Simulation summary

We ran PBEsol on IrRhCoNi(11-20) surface in R3m, #160 (3.9 Å slab) and found that its surface energy is 2.85 J/m².
When the (11-20) surface of KNaPH in P3m1 (7.4 Å film) is calculated with PBEsol, the ionization potential is 2.75 eV.